First-principles data

PbZn3SeTe3 [Amm2, #38] / DFT-r2SCAN / hole mass (harmonic mean over directions): 0.484 m_e
NaScS2 [P6_3/mmc, #194] / HSE12s / volume: 20 Å³ per atom
C16H10HgN4O2 [P-1, #2], at a pressure of 1 GPa / r²SCAN+D4 / computed band gap: 1.9 eV
Cd5ZnSSe5 [P3m1, #156], (0001) plane strained biaxially by -3%, remaining dimensions unchanged / DFT-HSE06 (remark: doubtful: two programs disagree under PBEsol) / energy relative to the unstrained cell: 20.45 meV/atom
MoNi5Si6 [P4mm, #99] / DFT-PBEsol / bulk modulus: 195 GPa
CH7Al3O [P-1, #2] / DD-r²SCANH / computed smallest direct gap: 4.210 eV
GdY2Ag3In3 [Amm2, #38], -0.5% (001) biaxial strain / DFT-PBEsol / longest distance from In to its first shell of neighbours: 3.440 Å / strain normal to the (001) plane: 0.423 %
ZnTa2O6 [C2], +1.2% biaxial strain in the (001) plane / DFT-r2SCAN / computed smallest direct gap: 4.444 eV [experiment: unstrained ZnTa2O6 (Pbcn): band gap 4.36 eV]
DyCuOSe [P4/nmm, #129], -2.25% (100) biaxial strain / mBEEF / density of states within about 0.2 eV of the Fermi level: 0.654 states/eV per atom / spin polarisation near the Fermi level: -86.29 % / largest spin moment on one atom: 4.582 μB
Ba3Sc2HfO9 [P-3m1] / DFT-r2SCAN / formation energy: -3.3 eV per atom
IrCo5Ag2 [Amm2] / DFT-r2SCAN / formation energy: 0.3 eV per atom
LiZr3C2 [P6_3/mmc, #194], in the MgZr3C2 lattice / DFT-r2SCAN / density of states within about 0.4 eV of the Fermi level: 0.550 states/eV per atom